First-principles data

## zinc-blende ZnS [F-43m], vacancy of S, charge -2
r²SCAN results
remark: the vacancy's electrons may be shared out unevenly
q_Bader(Zn) averaged over 4 atoms 1.9 Å from the defect center: 0.52 e
q_Bader(S) averaged over 4 atoms 3.6 Å from the defect center: -0.94 e
q_Bader(S) averaged over 8 atoms 3.9 Å from the defect center: -0.95 e

## hydroxylated wurtzite ZnO(0001) (5.6 bridging OH/nm²), surface Zn atom (bonded to 3 O, and to O of the adsorbate; 1.5 Å below the adsorbate-free surface's top heavy atom) beside the adsorbed product of the step O-Sn(iPr)(NMe2)2* + H2O → O-Sn(iPr)(NMe2)(OH)* + HNMe2 (earlier: Sn(iPr)(NMe2)3 binds at O-H and loses NMe2 as HNMe2), at a coverage of 0.92/nm²
r2SCAN on r2SCAN+rVV10 geometries results
remark: the slab has an unscreened polarization field; the product may have lower forms
net Bader charge of the zinc atom in the ground state: 1.27 e
Bader charge of Zn with the core hole (hole charge included): 1.88 e